Computed values

ordered Sb<sub>2</sub>S<sub>0.5</sub>Se<sub>0.5</sub>Te<sub>2</sub> (P1), Cu<sub>i</sub><sup>0</sup>, 30-atom cell, μ<sub>i</sub> = μ<sub>i</sub>(pure element)
functional: PBE+D3(BJ)
E<sub>f</sub>: 0.9 eV

GaAl<sub>2</sub>Sb<sub>2</sub>As(100) surface (Imm2), thickness t = 8.6 Å
functional: r²SCAN
E<sub>surf</sub>: 0.6 J m⁻²

ordered W<sub>0.375</sub>Mo<sub>0.625</sub>N (Cm), Mn<sub>W</sub> (site 1 of 3), 1 of 6 replaced
functional: GGA-PBE
remark: doubtful
electronic density of states near the Fermi level (within about 0.4 eV): 0.420 states/eV per atom

zinc-blende Si<sub>0.5</sub>Ge<sub>0.5</sub>(110) surface, 7.9-Å-thick slab passivated with hydrogen
functional: LDA
electron affinity: 3.2 eV

HgZnSeTe (R3m), (11-20) surface, 8.6 Å film
functional: revPBE
ionization potential: 5.3 eV

LaSO (Cmce), (110) surface, 10.7 Å film
functional: HSE06+D3(BJ)
computed minimum direct band gap: 2.856 eV

MnS (R-3m), Cl<sub>S</sub>, 1 of 14 replaced
functional: LDA
remark: doubtful
total spin magnetic moment of the cell: 0.030 μ_B
largest single-site spin moment (m<sub>max</sub>): 4.313 μ_B

zinc-blende AlP (F-43m), (110) surface, 5.8 Å film
functional: HSE
ionization potential: 6.1 eV

MnReNi4In2 (P4/mmm)
functional: GGA-PBEsol
remark: doubtful: it includes the strain energy of another functional's geometry
energy relative to the composition-weighted average of MnNi<sub>2</sub>In and ReNi<sub>2</sub>In in their Fm-3m forms: -37.57 meV atom⁻¹

3R-CaSi<sub>2</sub>, V<sub>Si</sub><sup>0</sup>, supercell size: 48 atoms, chemical potential limit: Si-rich
functional: SevenNet-0 (machine-learned potential)
E<sub>f</sub>: 1.9 eV

orthorhombic GeSe
functional: rev-vdW-DF2
formation enthalpy: -0.3 eV atom⁻¹
measured: formation enthalpy = -0.261 eV/atom (298.15 K, fluorine combustion calorimetry)

Sn<sub>2</sub>Sb<sub>2</sub>Se<sub>5</sub> (Cm)
functional: PET-MAD-S 1.6 (machine-learned potential)
lowest zone-centre optic mode frequency (negative when imaginary): -86.94 cm^-1

TiVO<sub>4</sub> (Pmn2<sub>1</sub>)
functional: revTPSS
net magnetic moment μ: 0.2 μB per atom

ordered Zr<sub>0.5</sub>Ti<sub>0.5</sub>O<sub>2</sub>(010) surface (Pc), thickness t = 14.9 Å
functional: HSE
electron affinity: 3.5 eV

α-quartz GeO2 (P3121), (0001) surface, 7.5 Å film
functional: GGA-PBE
electron affinity: 5.1 eV

Mo6IrAu (Pm-3), Li substituting for Au, 1 in 4
functional: GGA-PBE
energy of substitution: 0.2 eV